DFT results

crystal	method	remark	top zone-centre optical mode [1/cm]
hexagonal NiSe	r2SCAN	without LO-TO splitting	212